Computed values

crystal & method & remark & result \\
\hline
single Cu adatom at a B-type step on Cu(111) with 50% Sn in the edge row, at every other site & transition-state theory on RPBE with r2SCAN+rVV10's prefactor & the same calculation in r2SCAN+rVV10 missed its lab check on barriers; the adatom is metastable, as it's lower once it enters or rearranges the surface; the added element's arrangement is assumed; the prefactor is assumed, and may be tenfold off; only a scale, as the barrier is under 3 kT & step-down rate per path via exchange with a step-edge atom at 100 °C 1.3e+11 s⁻¹; step-down rate per path via exchange with a step-edge atom at 250 °C 2.9e+11 s⁻¹; step-down rate per path via exchange with a step-edge atom at 400 °C 4.4e+11 s⁻¹ \\
single Rh adatom at an A-type step on Rh(111) with Sn in every other edge site & transition-state theory on r2SCAN+rVV10 with PBEsol's prefactor & this method missed its lab check on barriers; the slab's magnetism may be an artefact; the added element's arrangement is assumed; the prefactor is assumed, and may be tenfold off; only a scale, as the barrier is under 3 kT & step-down rate per path via exchange with a step-edge atom at 400 °C 1.7e+11 s⁻¹ \\